Simulation summary

Q: What does PBEsol give for a (11-20)-oriented trigonal NiRu2 surface [P-3m1] (5.3 Å slab)?
A: The workfunction is 4.62 eV.

Task: estimate the PW91 result for rhombohedral NbTiC2 [R-3m].
Answer: electronic DOS in a window of about ±0.4 eV centered on the Fermi energy 0.322 states/eV per atom

Q: What does PBE give for a (0001)-oriented rhombohedral GaP surface [R-3m] (12.9 Å slab)?
A: The mean nearest-neighbor separation is 2.343 Å, the film thickness measured between the outermost atomic centers is 10.48 Å and the shortest interatomic contact is 2.291 Å.

Task: estimate the PBE+D3(BJ) result for a (100)-oriented tetragonal AgLaOS surface [P4/nmm] (4.0 Å slab) (remark: doubtful: it includes the strain energy of another functional's geometry).
Answer: surface energy σ 1.05 J m-2